When triclinic BiI2Br in P1, no. 1 is calculated with HSE06+D3(BJ), the shear modulus (Hill average) is 7.45 GPa, the Young's modulus (Hill average) is 19.04 GPa, the highest zone-centre vibration of the computed cell is 155.5 cm⁻¹, the energy of mixing from BiBr3 and BiI3 in the R-3 structure is 6.444 meV/atom and the Poisson's ratio (Hill average) is 0.277.
We ran SG4 on the (10-10) surface of CaMgAl in P-62m (20.3 Å film) (remark: doubtful) and found that its density of states within about 0.2 eV of the Fermi level is 0.630 states/eV per atom.
When MgNbGa2 in P4/mmm is calculated with HISS, the density of states within about 0.4 eV of the Fermi level is 0.350 states/eV per atom.
We ran revTPSS on γ-magnesium orthogermanate and found that its formation energy is -2.4 eV/atom.